Ag2HgGeTe3Se (#8) | r2SCAN+rVV10 | D_calc 6.60 g/cc | signed distance to the hull of all other phases (positive above) 27 meV atom⁻¹ | cohesive energy 2.79 eV per atom
Sb2TeSe2 (#12) | r2SCAN+rVV10 | D_calc 5.88 g/cc | signed distance to the hull of all other phases (positive above) 16 meV atom⁻¹ | cohesive energy 2.91 eV per atom
Fe5O7 (#8) | r2SCAN+U | D_calc 5.54 g/cc | signed distance to the hull of all other phases (positive above) 126 meV atom⁻¹
CeIrSi3 (#107) | DFT (r2SCAN) | D_calc 7.84 g/cc | signed distance to the hull of all other phases (positive above) -59 meV atom⁻¹ | cohesive energy 5.91 eV per atom | electronic DOS g(E_F) 0.33 per eV per atom
SnVO4 (#12) | DFT (r2SCAN) | D_calc 5.56 g/cc | signed distance to the hull of all other phases (positive above) 509 meV atom⁻¹ | cohesive energy 4.96 eV per atom
LiBiSi2O6 (#15) | DFT (r2SCAN) | D_calc 5.25 g/cc | signed distance to the hull of all other phases (positive above) 28 meV atom⁻¹ | cohesive energy 5.53 eV per atom
Hf2Al (#140) | DFT (r2SCAN) | D_calc 10.50 g/cc | signed distance to the hull of all other phases (positive above) 37 meV atom⁻¹ | cohesive energy 5.75 eV per atom | electronic DOS g(E_F) 0.87 per eV per atom; vs observed: density = 10.283 g/cm³ (X-ray)
BaCdPF (#129) | DFT (r2SCAN) | D_calc 5.48 g/cc | signed distance to the hull of all other phases (positive above) -8 meV atom⁻¹
Ac5GaTe4 (#87) | r2SCAN+rVV10 | D_calc 7.66 g/cc | signed distance to the hull of all other phases (positive above) 3 meV atom⁻¹ | cohesive energy 4.81 eV per atom | electronic DOS g(E_F) 0.39 per eV per atom
manganous ferrite (#74) | r2SCAN+U | D_calc 4.99 g/cc | signed distance to the hull of all other phases (positive above) 30 meV atom⁻¹; vs observed: MnFe2O4 (jacobsite, spinel, Fd-3m): density = 4.99 g/cm³ (298 K, X-ray diffraction)
AgCu2TaTe4 (#121), spin polarization neglected | r2SCAN+rVV10 | D_calc 6.85 g/cc | cohesive energy 3.80 eV per atom
GeNbTe6 (#12) | r2SCAN+rVV10 | D_calc 6.61 g/cc | signed distance to the hull of all other phases (positive above) 25 meV atom⁻¹ | cohesive energy 3.46 eV per atom | electronic DOS g(E_F) 0.43 per eV per atom
TiV2O7 (#205) | DFT-PBEsol | D_calc 2.75 g/cc | signed distance to the hull of all other phases (positive above) -27 meV atom⁻¹
Ag3Se4Cl (#160) | DFT (r2SCAN) | D_calc 5.15 g/cc | signed distance to the hull of all other phases (positive above) 55 meV atom⁻¹ | cohesive energy 2.67 eV per atom
PbMg30FeO32 (#123) | r2SCAN+U | D_calc 4.04 g/cc | signed distance to the hull of all other phases (positive above) 65 meV atom⁻¹
Cu2Al2TeSe3 (#5) | r2SCAN+rVV10 | D_calc 4.99 g/cc | signed distance to the hull of all other phases (positive above) 15 meV atom⁻¹ | cohesive energy 3.93 eV per atom